Formula, Space group, Case, Theory, Remark, Result
H3O⁺-mediated Si–O bond hydrolysis in Si(OSiH3)(OH)2–OSiH3 (SiO2 cluster model) in aqueous solution, -, "explicit solvation by 2 further H2O, 1 mol dm⁻³ etchant, by an associative mechanism", ωB97M-V/SMD//B3LYP-D4, "this method missed its lab check; probably too high, as the hydronium must stay beside the bond", "electronic energy of the reactant complex relative to the isolated reactants -31.5 kJ/mol; electronic energy of TS1 (Si–O bond formation and H transfer) relative to the separated reactants 19.9 kJ/mol; ΔE_elec of the intermediate (adduct) vs. separated reactants 11.0 kJ/mol; ΔE(TS2, Si–O cleavage + H transfer) vs. separated reactants 22.6 kJ/mol; electronic energy ΔE of the product complex referenced to the free reactants -14.9 kJ/mol"
diamond cubic Si, Fd-3m, "Au on Si's site next to interstitial Fe, charge +1, spin 1, about Cs symmetry, nucleus: Si with 4 Si at 2.35 to 2.41 Å and 1 Fe at 2.66 Å, 2.66 Å from the atom with the most spin", hybrid DFT (HSE06), may be spin-contaminated, net unpaired spin inside the atomic Voronoi polyhedron 0.009 electrons; s-orbital spin population in the atom's PAW sphere 0.001 electrons; p-orbital spin population in the atom's PAW sphere 0.005 electrons
Al2O3 on As-terminated In0.5Ga0.5As(001), -, "As atom (bonded to 1 Ga at 2.48 Å, 1 In at 2.69 Å and 1 Al at 2.73 Å; 2.3 Å from the defect's centre; 0.8 Å into the In0.5Ga0.5As from the interface) at an As dangling bond (backed by one Al, one Ga and one In) with added OH (charge -1; spin moment 1 μB; 0.1 Å into the In0.5Ga0.5As from the interface) in a stack", r²SCAN ΔSCF on HSE06 geometries, atoms' shifts narrowly missed their lab check; one small model of the interface; the alloy is an ordered stand-in; the mean of any spin-split line; the passivant doesn't stay bonded at the defect; the defect has rebonded away from its first site, As 3d CLS vs. the same atom with the defect absent -1.17 eV
amorphous In-Zn mixed oxide with a molar In-to-Zn ratio of 2:1, -, O atom (of those within 4 Å) whose 1s level changes most at an O vacancy holding two H (charge 0), r²SCAN ΔSCF, not checked against measurements; a learned potential made the glass; some sites aren't minima in HSE06; some sites include a lasting rearrangement of the glass, "O 1s BE shift vs. the defect-free film's O mean (average of 8 sites) -0.26 eV; lowest of 8 site-resolved oxygen 1s binding-energy shifts, with the oxygen mean in the defect-free film taken as zero -0.85 eV; O 1s core-level binding energy shift relative to the O average in the defect-free film (maximum over 8 sites) 0.31 eV; O 1s XPS BE shift variability between sites (1 SD, n = 8) 0.37 eV"
"AlN(0001), with three F for every four top Al atoms", -, "surface Al atom (bonded to 3 N, and to C of the adsorbate; 1.7 Å below the adsorbate-free surface's top heavy atom) beside intact adsorbed InMe3, coverage 1.00 per nm²", PBEsol ΔSCF on r²SCAN+rVV10 geometries, "its lab check passed, but had no case like this; the slab has an unscreened polarization field; partly dissociated, with a bond stretched by over 18%; the slab's own field lowers the top's lines by roughly 0.55 eV against the substrate's; at best metastable, as a reacted form is lower; a bond of the surface opens", ΔE_B(Al 2p3/2) relative to the substrate line -0.67 eV
β-Si3N4(0001) with 6.0 NH2 and 6.0 NH per nm², -, "reaction N-SiHCl2* + N → N-SiCl2* + NH (hydrogen abstraction by a radical; following N-H* + SiHCl3 → N-SiHCl2* + HCl; the grafted Si is bonded to one NH of the surface), 1.50 nm² cell", rev-vdW-DF2//r²SCAN+rVV10, not checked against measurements, "barrier height ΔE‡ referenced to the adsorbed reactant state 0.26 eV; transition-state energy relative to the separated reactants 0.13 eV; reverse activation energy relative to the adsorbed products 0.18 eV; largest energy rise from any state to any later state along the reaction coordinate, including product desorption 0.31 eV"
TiN(001)–monoclinic ZrO2(010)–TiN(001) sandwich structure, -, "Zr atom (bonded to 4 O at 1.92 to 2.10 Å, 1 Cl at 2.61 Å and 1 N at 2.87 Å; bonded to the added Cl; 2.8 Å into the monoclinic ZrO2(010) from the electrode's outer plane) at Cl on O's site (2.3 Å into the monoclinic ZrO2(010) from the electrode's outer plane) in a stack", r²SCAN ΔSCF, "atoms' shifts narrowly missed their lab check; one small model of the interface; the stack has a lower, rebuilt form; includes a wider rearrangement of the stack; the stack's own moments are left out; a final state screened by an electron from the metal, up to 1 eV under the poorly screened one; the oxide's binding energies are probably too high", "Zr 3d chemical shift with respect to ZrF4 vapour (solid's binding energy from the Fermi level, vapour's from the vacuum level) -9.29 eV"
Pd(111) with 1.0 F/nm² on the terrace, -, "etch step *PdF + *F → PdF2(g) (the Pd is an adatom, and takes F from the terrace), surface unit cell of 1.05 nm²", r²SCAN+rVV10, r2SCAN+rVV10's magnetism here may be an artefact; the open-shell product is less sure, ZPVE correction to the reaction energy to the isolated products -0.01 eV
Nb at an W site in a-WSi2, -, mean of the per-site values, PBEsol on r²SCAN geometries, not checked against measurements; a learned potential made the glass; sites were chosen for an easy hop of the host's atom, "solute–vacancy binding energy for an adjacent W vacancy (positive = attraction) -0.08 eV; jump barrier into an adjacent tungsten vacancy 1.69 eV; ΔQ relative to W self-diffusion (ΔE_m − E_b, vacancy mechanism, E_b > 0 for attraction) -0.58 eV"
epitaxial Al film lattice-matched in plane to bare cubic TaN(100), -, 3 atomic layers thick, r²SCAN+rVV10, "includes a change of the substrate itself; a soft, vacancy-free slab, unlike the real crystal", average Bader charge of the first-layer atoms 0.56 e
monoclinic gallium oxide, -, "Sr-on-Ga substitution, Ga site in a shell of 6 O, mean radius 2.00 Å, charge states 0 and -1 with net moments of 1 μB and 0 μB respectively", HISS, "the same atoms are lower as another defect; the host also self-traps holes; such barriers missed their lab check, and real ones can be far lower", hole capture barrier from Marcus theory (initial charge state -1) 0.00 eV
2×2 adatom structure of clean Ge(111), -, "reaction GeCl4(g) → GeCl3* + Cl* (dissociative adsorption; GeCl3 goes to the Ge rest atom and Cl to the Ge adatom) at an adatom and the nearest rest atom (bare Ge and bare Ge), surface cell area 1.66 nm²", r²SCAN+rVV10, this method missed its lab check on barriers; the saddle may be that of another motion, forward reaction barrier from the adsorbed state 0.02 eV; transition-state energy relative to the separated reactants -0.50 eV; barrier for the reverse reaction 1.47 eV; effective energy barrier (largest climb from any state to any later state on the path) 0.02 eV
Ag, Fm-3m, "interstitial C, most stable site, C next to 6 Ag, C taken from diamond", PBEsol on rescaled r²SCAN geometries, the same calculation in r2SCAN missed its lab check on heats of solution, energy of solution ΔE_sol (ZPE not included) 3.80 eV
α-cristobalite SiO2(101) surface with 4.9 single silanol groups per nm², -, "band of the symmetric C-H stretch of CH2 bonded to two C (mixed with the C-H stretch of CH bonded to two C and Ir; the higher in wavenumber of 2 such; 2 modes per cell) at the reacting site after the step O-H* + Ir(EtCp)(cod) → O-Ir(cod)* + EtCpH (cod = 1,5-cyclooctadiene), 1.6 nm² supercell", rev-vdW-DF2, such values missed their lab check in r2SCAN+rVV10; the product may have lower forms, intensity-weighted band centre (harmonic) 2951 cm⁻¹
AlClI3 on the Al/Cu-terminated (101) facet of the θ phase of CuAl2, -, -, rev-vdW-DF2, "some starts fell apart, so it may be short-lived", "net charge of the adsorbed species by Bader analysis -0.60 e; work-function difference between the surface with and without the adsorbate, one adsorbate per 1.41 nm² 0.44 eV; highest harmonic wavenumber of the adsorbate 520 cm⁻¹"
reaction NiCp2(g) + 10 HCOOH(g) → Ni(s) + 20 CO(g) + 15 H2(g), -, -, RPBE//rev-vdW-DF2, "this method missed its lab check, putting depositions too far uphill", "electronic energy change of the reaction, ΔE 19.06 eV; free energy of reaction, ΔG_r, at 200 °C and a partial pressure of 1 bar for each gas -0.78 eV; free energy of reaction, ΔG_r, at 300 °C and a partial pressure of 1 bar for each gas -4.10 eV; free energy of reaction, ΔG_r, at 400 °C and a partial pressure of 1 bar for each gas -7.43 eV"
2H-MoS2 (P63/mmc) substitutionally doped with niobium to 5.8×10²⁰ cm⁻³ (3.12% of the molybdenum sites), -, "layered bulk, neutral dopants in a periodic supercell, undoped r2SCAN+rVV10 lattice parameters, without SOC", LAK on r²SCAN+rVV10 geometries, not checked against measurements, valence band maximum relative to the Fermi level in the undoped crystal with the same hole density and a uniform neutralising background 0.323 eV
Ni3Si, Pm-3m, Mg on Ni's site, DFT (r2SCAN), -, net Bader charge of magnesium 1.60 e; μ(Mg) 0 Bohr magnetons; trace of the relaxation volume tensor 5.8 Å³; nearest Mg–Ni separation 2.47 Å; nearest Mg–Si separation 2.60 Å
"initially bare TiN(100), with N replaced by 2 O at 11.2 per nm²", -, "recoil ejection of O from the surface, 11.31 eV primary knock-on atom O, 0.08 Å deeper than the outermost atom, 2 O–Ti bonds to the slab, directed along the normal toward vacuum, 0.71 nm² cell, 0 K, one simulation", r²SCAN molecular dynamics, -, vertical rise Δz of O at 56.5 fs 3.56 Å; vertical rise Δz of O at 72.25 fs 4.06 Å
Pmc21 MgZnO2 doped with 1.3×10^21 cm^-3 Sb on Mg sites (6.25% substitution), -, "ordered alloy host, neutral dopants in a periodic supercell, lattice fixed at undoped r2SCAN values, C_s site, without spin-orbit coupling", LAK on r²SCAN geometries, "not checked against measurements; another form is close in energy, and other methods may prefer it", "ΔE of the lowest split CBM level (doped minus undoped) -2.295 eV; spectral weight (split conduction band edge, lowest level) 15 %; energy shift on doping of the second-lowest component of the split conduction band minimum 0.301 eV; spectral weight carried by the second-lowest level arising from the conduction-band-edge splitting 80 %"
CH3CHC on Al-terminated Ni2Al3(10-11), -, -, rev-vdW-DF2, -, "net charge of the adsorbed species by Bader analysis -2.63 e; work-function difference between the surface with and without the adsorbate, one adsorbate per 1.21 nm² 0.05 eV; highest harmonic wavenumber of the adsorbate 2984 cm⁻¹"
hcp-Ru Σ7 (0001) twist GB with P at the boundary, -, solute coverage of 0.75 nm⁻², DFT (r2SCAN), this method missed its lab check, ΔE_seg of the lowest-energy segregation site vs. the most stable bulk Ru site (negative = favourable) -1.13 eV
"α-Al2O3 (surface orientation (1-102), no adsorbates)", -, "ordered monolayer of the thiol C12H26S (R-SH → RS* + H*, R = dodecyl, H* on a surface anion)", rev-vdW-DF2, this kind of calculation missed its lab check, preferred areal density based on per-molecule energy (2.74 versus 4.11) 4.11 molecules/nm²
amorphous In-Ga mixed oxide with a molar In-to-Ga ratio of 1:5, -, "O atom (bonded to 3 In and 1 Ga; 3.07 Å from the defect) at an O vacancy holding two H (charge 0; as two H on metals; the missing O was bonded to 3 Ga; nearest metals Ga at 2.0 Å, Ga at 2.1 Å, Ga at 2.5 Å, Ga at 3.4 Å and In at 3.5 Å)", HSE06 on r²SCAN geometries, such values missed their lab check; a learned potential made the glass, C_Q (e²qQ/h) of ¹⁷O -2.71 MHz
amorphous Ga-Zn mixed oxide with a molar Ga-to-Zn ratio of 1:5, -, "Zn atom (bonded to 4 O; 3.90 Å from the defect) at an O vacancy (charge +2; the missing O was bonded to 1 Ga and 3 Zn; nearest metals Zn at 2.3 Å, Zn at 2.4 Å, Zn at 2.5 Å, Ga at 3.1 Å and Zn at 3.4 Å)", LAK on r²SCAN geometries, such values missed their lab check; a learned potential made the glass; includes a lasting rearrangement of the glass, ⁶⁷Zn NQCC (C_Q) 17.2 MHz
4H-SiC, P63mc, "C on Si's site next to P on Si's site, on the quasi-cubic site of Si and the quasi-cubic site of Si, net spin 1 μB at charge 0 and 0 μB at charge -1", DD-r²SCAN, one charge is never the lowest (negative U), "ΔQ (0/-1) 1.28 amu^½ Å; max. atomic displacement, 0/-1 0.30 Å"
Σ3 (111)[1-10] symmetric tilt grain boundary of CsCl-structured NiAl with substitutional W on Al sites, -, solute coverage of 1.76 nm⁻², DFT-PBEsol, not checked against measurements, E_seg at the most stable site vs. the same site type in bulk NiAl (negative if bound) -0.67 eV
platinum dialuminide, "Fm-3m, #225", "freestanding [100]-oriented nanowire, 0.82 nm in diameter,, wire stoichiometry Al12Pt6, 18 atoms in the 1D unit cell", DFT (r2SCAN), -, "g(E_F), electronic density of states per atom at the Fermi level 0.331 states/(eV atom)"
Be-substituted 3C-SiC (F-43m) at a doping level of 3.0×10²¹ atoms/cm³ (6.25% of Si lattice positions), -, "neutral impurities periodically arranged on sites of -43m symmetry, undoped crystal's r2SCAN cell dimensions, no spin-orbit interaction", TASK on r²SCAN geometries, "the same calculation in HSE06 missed its lab check; another form is close in energy, and other methods may prefer it", "optical m* (undoped host, RBA, same hole density p) 0.727 m_e; unscreened plasmon energy of the undoped host at matched hole density in the rigid-band approximation (RBA) 3.39 eV"
"bare θ-TaN(0001), ending in Ta", -, "O atom (in C6MoO6; bonded to C; one of 2 alike) of reacted Mo(CO)6 (split into C5MoO5 (on Ta) and CO (on Ta)), coverage 1.12 × 10¹⁴ cm⁻²", r²SCAN ΔSCF on r²SCAN+rVV10 geometries, "not checked against measurements; the surface is metastable, as it has a lower form; other products may be lower; a charge-transfer final state, so the main line may lie higher", "core-level shift (CLS) of O 1s, after addition of the surface's pre-adsorption work function, with respect to O bound to C in the free hexacarbonylmolybdenum(0) molecule -1.97 eV; final-state (screening) part of the O 1s shift (relative to O bonded to C in gaseous hexacarbonylmolybdenum, after adding the adsorbate-free surface's work function) -2.18 eV"
gas-phase ligand exchange Sc(Me-amd)Cp2 + AlH3 → ScH(Me-amd)Cp + AlH2Cp, -, "Me-amd: N,N'-dimethylacetamidinate", ωB97M-V//ωB97X-D3(BJ), not checked against measurements, enthalpy change of the reaction at 298 K 109.5 kJ/mol; Gibbs free energy of the products relative to the reactants at 100 °C and 1 bar 96.4 kJ/mol; Gibbs free energy of the products relative to the reactants at 200 °C and 1 bar 92.5 kJ/mol; Gibbs free energy of the products relative to the reactants at 300 °C and 1 bar 88.5 kJ/mol; Gibbs free energy of the products relative to the reactants at 400 °C and 1 bar 84.4 kJ/mol
a-InGaZnO (In:Ga:Zn = 1:3:2), -, "Ga atom (bonded to 5 O; to 6 O without the defect; 2.22 Å from the defect) at an O vacancy with one H 3.9 Å away (charge -1; as H on metal; the missing O was bonded to 2 Ga and 1 Zn; the metals nearest to the vacant site are Zn at 1.2 Å, Ga at 1.8 Å, Ga at 2.2 Å, Zn at 3.1 Å and Zn at 3.6 Å)", DFT (r2SCAN), "not checked against measurements; a learned potential made the glass; metals trap two of the electrons, and in HSE06 such forms are almost never as stable as charge +1; includes a lasting rearrangement of the glass; without the cell's charged background, about 0.2 eV higher per unit of positive charge; with the core hole its sign may differ", Ga 1s XPS binding energy shift (initial-state approximation) referenced to the mean of all Ga sites in the defect-free film -0.02 eV; change in the atom's initial-state Ga 1s binding energy on introducing the defect -0.06 eV